Simulation summary

- Ca4MgTe5 [No. 166]: DFT-HSE06 theoretical Eg 2.32 eV
- MoCo2Al [Fm-3m], (110) surface, 4.1 Å film: DFT-PBEsol specific surface energy 2.21 J/m2
- Rb2NaAs [No. 194], (11-20) facet, thickness t = 10.8 Å: DFT (LDA) electron affinity χ 2.70 eV
- Sr2Au4ZnSi3 [No. 21], Sn_Si (5-fold site), substitution level 1/9: SevenNet-l3i5 (machine-learned potential) energy of substitution -0.08 eV